Simulation summary

CsTi<sub>2</sub>Cl<sub>7</sub> in P2<sub>1</sub>/m, no. 11; r2SCAN+U+rVV10; elastic stiffness constant C<sub>46</sub> 1.3 GPa
CsPbNpTe<sub>3</sub> in P2<sub>1</sub>/m, no. 11; r2SCAN+rVV10; site-projected magnetic moment of Np 3.83 μ_B
Ac<sub>2</sub>IrBr in R-3m, no. 166; r2SCAN+rVV10; mean atomic volume 32.9 Å3/atom
BaPd<sub>2</sub>Zn<sub>3</sub> in Cmcm, no. 63; DFT (r2SCAN); elastic stiffness constant C<sub>11</sub> 99.3 GPa; elastic stiffness constant C<sub>12</sub> 60.0 GPa; elastic stiffness constant C<sub>13</sub> 43.1 GPa; elastic stiffness constant C<sub>22</sub> 114 GPa; elastic stiffness constant C<sub>23</sub> 65.3 GPa; elastic stiffness constant C<sub>33</sub> 141 GPa
Se2S in P1; r2SCAN+rVV10; hole effective mass at 26° from [110] 0.55 m_e; effective hole mass at 28 degrees from the direction perpendicular to the a–c plane 0.89 m_e; hole effective mass at 16° from the c axis 3.0 m_e
Na<sub>2</sub>B<sub>2</sub>S<sub>5</sub> in Pnma, no. 62; DFT (r2SCAN); compression modulus 16 GPa
MgMnHfS<sub>4</sub> in Imma, no. 74; DFT (r2SCAN); E_above_hull 44 meV per atom; cohesive energy 4.83 eV/atom; mass density 4.29 g cm⁻³; ΔH<sub>f</sub> (incl. SOC) -1.527 eV/atom
BaZnIn<sub>2</sub>Sn in I4mm, no. 107; DFT (r2SCAN); rigidity modulus 25.7 GPa; modulus of elasticity 64.6 GPa; lateral contraction ratio ν 0.26; mass density 6.58 g cm⁻³; bulk modulus −V(∂P/∂V) 43.9 GPa; universal anisotropy index A^U 0.09